Calculated properties

the reaction Mo((CH3)3CN)2Cl* → Mo((CH3)3CN)2* + Cl* on Mo(110) | optB88-vdW//rev-vdW-DF2 (remark: the same calculation in rev-vdW-DF2 missed its lab check; the barrier may be too low, as DFT didn't follow the whole path) | activation barrier relative to the adsorbed reactant 0.27 eV
the gas-phase dissociative ionization e⁻ + BMe(NMe2)2 → BMe(NMe2)⁺ + NMe2 + 2 e⁻ | PBE0-D3(BJ)//ωB97X-D3(BJ) (remark: not checked against measurements) | thermochemical onset at 0 K 10.19 eV
gas-phase dissociative electron attachment e⁻ + InMe2(OSiMe3) → InMe2 + OSiMe3⁻ | B2GP-PLYP-D3(BJ)//ωB97X-D3(BJ) (remark: not checked against measurements) | thermochemical onset at 0 K 1.35 eV
amorphous In-Ga-O with In:Ga = 1:2, O atom (neighbours Ga at 1.89 Å (which has 5 O), Ga at 1.93 Å (5 O), In at 2.05 Å (4 O); 3.0 Å from the defect) at an O vacancy holding two H (charge 0; as two H on metals; the missing O was bonded to 1 In and 2 Ga; nearest metals Ga at 1.9 Å, In at 2.4 Å, In at 3.1 Å, Ga at 3.3 Å and Ga at 3.4 Å) | r²SCAN (remark: such values missed their lab check; a learned potential made the glass; includes a lasting rearrangement of the glass) | ¹⁷O quadrupole coupling constant (C_Q) 3.17 MHz | EFG tensor asymmetry 0.42